First-principles data

DFT (r2SCAN) run on TaV2O6 (space group P42/mnm), (001) surface, ending in VO2 over TaO2 finished: γ_surf = 1.4 J/m²
DFT (r2SCAN) run on BaCuSi (space group P213), (110) surface, ending in half a plane of Ba over BaCuSi finished: outward shift δz of outer Ba atoms with respect to mid-slab = -0.13 Å
DFT (r2SCAN) run on BaIr₂Al₉ (space group P6/mmm, No. 191), dilute-limit Mn incorporation (remark: it replaces Ir; with a chemical potential of -3.04 eV for the replaced atom) finished: solution energy E_sol (elemental solute reference) = -0.47 eV
DFT (r2SCAN) run on ScPtZn (space group Cmcm), (010) surface, ending in half a plane of Zn over Pt finished: average surface stress (fxx + fyy)/2 (positive in tension) = 1.0 N/m
DFT (r2SCAN) run on BaHfS₃ (space group Pnma, No. 62), Ba_Hf + Hf_Ba antisite pair, charge: 0 finished: E_f (close antisite pair) = 4.14 eV
hybrid DFT (HSE06) run on HgCd₂S₃ (space group Cmc2₁, No. 36), cadmium interstitial (Cdᵢ) (remark: further charges may be stable) finished: (+2/0) transition level above the valence band = 1.46 eV, (+2/0) transition level below the conduction band = 0.16 eV
r2SCAN+rVV10 run on Sr₃AlSb₃(001) surface (space group Cmce, No. 64), outermost layer Sr, subsurface 2 Sr, from the bulk band edges finished: electron affinity = 2.8 eV
DFT (r2SCAN) run on SrRuO₃(001) surface (space group P2₁/m, No. 11), outermost layer O, subsurface Sr finished: calculated surface gap = 0.88 eV
DFT (r2SCAN) run on B19 MoRh (space group Pmma), (101) surface, ending in Mo over Rh finished: outward shift δz of outer Mo atoms with respect to mid-slab = -0.27 Å
hybrid DFT (HSE06) run on Ga1.25Sb0.75O3 (space group C2/m), random alloy (remark: The cell didn't keep the structure that is given, since its atoms moved up to 1.7 Å from their sites, so its values are those of a distorted form) finished: calculated energy gap = 3.2 eV
r2SCAN with HSE06 band edges run on Sr₆ZrO₈ (space group Fm3̄m, No. 225), lanthanum incorporated on the strontium sublattice (La_Sr), at the chemical potential limit most favorable to the defect (remark: further charges may be stable) finished: defect formation enthalpy with the Fermi energy at midgap = -1.44 eV
r2SCAN+rVV10 with HSE06 band edges run on K₃PaSn₂S₆ (space group C2/m, No. 12), tungsten incorporated on the protactinium sublattice (W_Pa) finished: (+1/0) donor level above the valence band = 0.84 eV, (+1/0) donor level below the conduction band = 1.22 eV, (0/-1) acceptor level above the valence band = 1.08 eV, (0/-1) acceptor level below the conduction band = 0.98 eV, (-1/-2) double acceptor level above the valence band = 1.33 eV, (-1/-2) double acceptor level below the conduction band = 0.73 eV
r2SCAN with HSE06 band edges run on SrGa₂O₄ (space group P2₁, No. 4), chlorine incorporated on the oxygen sublattice (Cl_O), 2a (0.34, 0.49, 0.35) finished: (+1/-1) transition level above the valence band = 4.01 eV, (+1/-1) transition level below the conduction band = 0.79 eV
hybrid DFT (HSE06) run on BaVO₃Cl(101) surface (space group Pnma, No. 62), outermost layer Cl, subsurface Ba, from the bulk band edges finished: ionization potential = 7.7 eV
r2SCAN with HSE06 band edges run on LaCuHf₂N₄ (space group Cmcm, No. 63), nitrogen vacancy (V_N), Wyckoff position 4c at (0, 0.44, 0.25) (remark: further charges may be stable) finished: (+1/0) donor level above the valence band = 1.00 eV, (+1/0) donor level below the conduction band = 0.00 eV
r2SCAN+rVV10 with HSE06 band edges run on Y4GeTe4 (space group C2/m), interstitial Te, in the growth that favours it most (remark: further charges may be stable) finished: formation energy (charge 0, Fermi level at VBM) = 2.64 eV
hybrid DFT (HSE06) run on monoclinic ZrO₂, carbon-silicon pair (C_O–Si_Zr) (remark: the host may rearrange around C_O–Si_Zr(+6); C_O–Si_Zr(+6) may not be converged; C_O(+6) may not be converged) finished: binding energy Eb for Fermi level at the host's own trapped hole's level (positive if bound) = 1.45 eV
r2SCAN+rVV10 run on La6Ge2PS3 (space group C2/m), neutral P vacancy, P-rich finished: ΔEf = 4.3 eV
r2SCAN+rVV10 with HSE06 band edges run on Ba₂GeP₂ (space group P2₁/c, No. 14), oxygen incorporated on the phosphorus sublattice (O_P), crystallographic site 4e, x/a = 0.24, y/b = 0.6, z/c = 0.66 finished: (+1/-1) transition level above the valence band = 0.50 eV, (+1/-1) transition level below the conduction band = 0.44 eV
r2SCAN with HSE06 band edges run on Li₂Mg₂(SO₄)₃ (space group Pbcn, No. 60), nitrogen incorporated on the oxygen sublattice (N_O), 8d (0.18, 0.17, 0.74), at the defect's most favourable chemical potentials finished: formation energy (charge +1, Fermi level at VBM) = 2.56 eV, formation energy (charge 0, Fermi level at VBM) = 3.53 eV, formation energy (charge -1, Fermi level at VBM) = 6.58 eV
DFT (r2SCAN) run on BeS(110) surface (space group P4₂/mnm, No. 136), outermost layer half a plane of Be₂S₂, subsurface Be finished: γ_surf = 0.6 J/m²
r2SCAN with HSE06 band edges run on 4H-SiC (space group P6₃mc, No. 186), titanium in an interstitial position (Tiᵢ) finished: FWHM at 300 K of the luminescence from hole capture by a centre of charge +1 = 0.45 eV
DFT (r2SCAN) run on Sr₂Cu₃O₄Cl₂(001) surface (space group I4/mmm, No. 139), outermost layer half a plane of Cl, subsurface Sr finished: γ_surf = 0.5 J/m²
DFT (r2SCAN) run on ω-WB₂, neutral tungsten vacancy (V_W), at the W-rich extreme finished: ΔEf = 1.6 eV